Computed values

| Compound | Space group | Method | Density of states within about 0.2 eV of the Fermi energy [states/eV per atom] | Spin polarization near the Fermi level [%] | Highest spin magnetic moment among all atomic sites [μB] |
|---|---|---|---|---|---|
| FeMn<sub>3</sub>Zn<sub>4</sub> | P4/mmm | DFT (PBEsol) | 0.634 | -40.94 | 2.806 |